Computed values

r2SCAN run on AgCdAlTe3 (Cm), Ga_Cd center, 1-in-6 replacement (remark: doubtful: the moment doesn't fit the electron count, so bands are partly filled on this k-mesh) finished: calculated largest gap near E_F = 0.401 eV, calculated E_LUMO − E_HOMO = 0.000 eV
vdW-DF3-opt2 run on CaZrV2O8 (I-4m2) finished: calculated largest gap near E_F = 2.514 eV, calculated E_LUMO − E_HOMO = 2.514 eV
PBEsol+U run on RbLiCrO4 (P31c) finished: calculated largest gap near E_F = 3.166 eV, calculated E_LUMO − E_HOMO = 3.166 eV
OFR2 run on LiFeTi2O6 (R3), neutral Li-on-Ti antisite (6-fold site), 40-atom cell (remark: not the ground state; doubtful) finished: calculated largest gap near E_F = 0.344 eV